Calculations on the reaction MoO2(CH3)Cl* + H* → MoO2Cl* + CH4* on Mo(321) with RPBE//rev-vdW-DF2 (remark: the saddle is only one stage's, and another may be higher; DFT didn't follow the whole path) yield a transition-state energy relative to the separately adsorbed reactants of 1.22 eV.